Calculated properties

When SnPtS2Se2 [Pm] is calculated with PET-OMat-S+D3(BJ) (machine-learned potential), the lowest optical phonon frequency at Γ (imaginary shown as negative) is 92.67 1/cm.
When a sheet of InAuS2 (lattice parameters set to AuInSe2 values) is calculated with DFT-PBE, the lowest optical phonon frequency at Γ (imaginary shown as negative) is 24.86 1/cm.
When ordered HgSe0.5Te0.5 [P3m1] is calculated with DFT-PBEsol, the lowest optical phonon frequency at Γ (imaginary shown as negative) is 18.55 1/cm.
When Li2ClI [P4mm] is calculated with PBE+D3(BJ), the lowest optical phonon frequency at Γ (imaginary shown as negative) is 114.4 1/cm, the average electronic part of the relative permittivity is 3.489, the zero-frequency electronic refractive index (directional average) is 1.868 and the n_e − n_o is 0.061.
When ordered Si0.5Ge0.5 [Imm2] (under biaxial strain of +1% in the (001) plane) is calculated with SevenNet-0 (machine-learned potential), the lowest optical phonon frequency at Γ (imaginary shown as negative) is 70.73 1/cm.
When a sheet of BSb (ε_biax = -1% in plane) is calculated with SevenNet-0 (machine-learned potential), the lowest optical phonon frequency at Γ (imaginary shown as negative) is -106.9 1/cm.
When L10 CuNi [P4/mmm] ((001)-plane biaxial strain: -2.4%, cell clamped out of plane) is calculated with DFT (LDA), the lowest optical phonon frequency at Γ (imaginary shown as negative) is 211.0 1/cm.
We ran DFT-PBEsol on high cristobalite (SiO2) and found that its lowest optical phonon frequency at Γ (imaginary shown as negative) is -87.04 1/cm.